compound	symmetry	method	atomic volume [Å^3/atom]
ReRuB	Cmmm, no. 65	DFT (r2SCAN)	12.3
Rb2AuH	Fm-3m, no. 225	DFT (r2SCAN)	31.5
Na2NbN2	R-3m, no. 166	r2SCAN+rVV10	15.1
KAgAu	Pmma, no. 51	r2SCAN+rVV10	26.1